HISS predicts that an N dangling bond backed by three Ga, with the N replaced by Se, near the SiO$_{2}$/polar GaN interfaces (1.0 Å into the GaN from interface 2, the N face, (000-1), of GaN against SiO2) (remark: one site in one model; not checked against measurements) has a passivation reaction energy (negative if exothermic) exchanging atoms with trigonal Se and N2 molecules (Fermi level at mid-gap of GaN) of -0.99 eV.
HISS predicts that an Si₂=Se• centre in place of the Si₂=N• dangling bond near the interface of Si$_{2}$N$_{2}$O on Si(001) (0.4 Å into the amorphous Si2N2O from interface 1) (remark: one site in one model; not checked against measurements) has a passivation reaction energy (negative if exothermic) exchanging atoms with trigonal Se and N2 molecules (Fermi level at mid-gap of Si) of 1.32 eV.